First-principles data

According to PBE+D4, a sheet of BiSbTe3 (space group P21/m) (1 layer) has an EA of 4.23 eV.
At the MACE-MPA-0 (machine-learned potential) level, Al2Ga3InAs2Sb4 (space group Cm, no. 8) shows an E_form of -0.21 eV/atom.
At the GGA-PBEsol level, SnSiGe2 (space group I-42d, no. 122) (remark: doubtful: the gap is so narrow that the bands may be crossed or inverted) shows a calculated band gap of 0.08 eV.
At the SevenNet-0 (machine-learned potential) level, ZnSiN2 (space group R3m, no. 160) shows a V/N of 10.8 A^3/atom.
According to GGA-PBEsol, CdZn3S4 (space group P-43m, no. 215) has a highest Gamma-point phonon wavenumber of the calculated cell of 321.1 1/cm.
According to DFT-LDA, Ta substituting for Hf in HfNbS4 (space group P-3m1) (1 in 4) (remark: doubtful) has a near-Fermi-level density of states (DOS, window half-width ≈ 0.4 eV) of 0.424 states/eV per atom.
At the RPBE level, Tl3SiF7 (space group P4/mbm, no. 127) (remark: doubtful) shows a harmonic mean of the directional hole effective masses of 1.208 m_e.
According to PET-OMAD-S (machine-learned potential), the (001) surface plane of alpha-MoSi2 (7.8 Å film) has a surface energy of 2.39 J/m^2.